First-principles data

PBEsol predicts that TlLaS$_2$ (space group R$\bar{3}$m) has a directionally averaged hole effective mass (harmonic mean) of 0.393 m_e, a G$_{VRH}$ of 23.01 GPa, a Young's modulus (Voigt–Reuss–Hill average) of 59.14 GPa, a second-order elastic constant C$_{11}$ of 82.08 GPa and a second-order elastic constant C$_{12}$ of 28.46 GPa.
rVV10 predicts that C$_4$H$_5$BrClN$_3$ (space group P$\bar{1}$) (under 0.5 GPa pressure) (remark: doubtful) has a directionally averaged hole effective mass (harmonic mean) of 1.524 m_e.
r2SCAN gives CaMgSn2P4 (space group I-4) a directionally averaged hole effective mass (harmonic mean) of 0.432 m_e.
HSE06 predicts that Zr$_2$N$_2$O (space group I4/mmm) (+2% biaxial strain parallel to (100)) (remark: doubtful) has a directionally averaged hole effective mass (harmonic mean) of 0.744 m_e.
HSE06 gives Na2AuGaF6 (space group C2/m) (on the lattice of Ag2AuGaF6) (remark: doubtful) a directionally averaged hole effective mass (harmonic mean) of 4.695 m_e.
rev-vdW-DF2 predicts that γ-SeO2 (space group Pmc21) (+1.8% shear strain between [001] and [100]) has a directionally averaged hole effective mass (harmonic mean) of 2.769 m_e, a strain energy per atom of 0.105 meV atom⁻¹ and a shearing stress (τ) of 0.134 GPa.
HLE16 gives ZrMgSi$_2$O$_7$ (space group C2) a directionally averaged hole effective mass (harmonic mean) of 3.433 m_e.
r²SCAN+rVV10 gives AlGa$_4$P$_2$As$_3$ (space group Imm2) a directionally averaged hole effective mass (harmonic mean) of 0.211 m_e and a median photon energy hν for optical transitions of 4.676 eV.
LDA gives Ga$_2$Na$_2$SeTe$_3$ (space group Fmm2) ((010)-plane biaxial strain: +2.4%, cell clamped out of plane) a directionally averaged hole effective mass (harmonic mean) of 0.495 m_e.
r²SCAN+rVV10 predicts that C7H5NO5 (space group P-1) (+1.6% biaxial strain in the (100) plane, other dimensions held) has a directionally averaged hole effective mass (harmonic mean) of 3.065 m_e, a strain energy per atom of 0.667 meV atom⁻¹ and a mean in-plane stress (negative in compression) of 0.662 GPa.
vdW-DF2 predicts that barium aluminum niobate (Ba$_2$AlNbO$_6$) (space group Fm$\bar{3}$m) (remark: doubtful) has a directionally averaged hole effective mass (harmonic mean) of 1.318 m_e.
PBEsol predicts that scheelite-type calcium molybdate (+0.8% biaxial strain parallel to (100)) has a directionally averaged hole effective mass (harmonic mean) of 2.084 m_e, a strain energy per atom of 0.486 meV atom⁻¹ and a mean in-plane stress (negative in compression) of 1.016 GPa.
PBEsol gives SnFeLaPbO$_6$ (space group Pc) (remark: not the ground state; doubtful) a directionally averaged hole effective mass (harmonic mean) of 2.053 m_e.
LDA gives rocksaline MoMgN$_2$ (-1.5% biaxial strain parallel to (0001)) a directionally averaged hole effective mass (harmonic mean) of 0.442 m_e.
r2SCAN gives barium metaniobate (BaNb$_2$O$_6$) (space group Pmma) (+0.8% biaxial strain parallel to (010)) (remark: doubtful) a directionally averaged hole effective mass (harmonic mean) of 2.168 m_e.
PBEsol gives LiAs3O8 (space group C2/m) (remark: doubtful) a directionally averaged hole effective mass (harmonic mean) of 2.299 m_e.